First-principles data

1. a single Mo adatom on Cu(110) under 1.5% of biaxial compression: r²SCAN+rVV10 (remark: this method missed its lab check on metal adatoms; functionals disagree on its spin; one such structure, met by chance) adsorption energy from the free atom, once it has entered or rearranged the surface -3.336 eV